compound	system	functional	remark	result
α-cristobalite SiO2(101) with 4.9 single silanols per nm²	band of the O-H stretch of OH bonded to Hf and Si (one mode per cell) at the reacting site before the step Hf-O-H* + Zr(NMe2)4 → Hf-O-Zr(NMe2)3* + HNMe2 (earlier: HfCl4 binds at O-H and loses Cl as HCl, then H2O replaces the grafted group's Cl with OH, releasing HCl (three times)), 1.6 nm² cell	PBEsol	not checked against measurements; rough, from few k-points	infrared intensity (per cell, summed over both in-plane directions) 170 km/mol
β-Si₃N₄(0001) covered with NH₂ (6.0 nm⁻²) and NH (6.0 nm⁻²)	band of the bend of NH bonded to two Si (the higher in wavenumber of 2 such; 2 modes per cell) at the reacting site before the step N-H* + MoF6 → N-MoF5* + HF, supercell cross-section 1.5 nm²	r2SCAN+rVV10	not checked against measurements; other bonds also changed, which the equation doesn't show	infrared intensity (per cell, field normal to the surface) 30 km/mol
Si(001)-2×1 with adsorbed H on all spectator sites	band of the rock of GeH2 bonded to two Ge (mixed with the rock of GeH3 bonded to Ge; one mode per cell) at the reacting site after the step Ge2H6(g) → Ge2H5* + H* (at the two atoms of one dimer (bare Ge and bare Ge)), supercell cross-section 2.4 nm²	PBEsol	not checked against measurements; the product may have lower forms	infrared intensity (per cell, field normal to the surface) 0.8 km/mol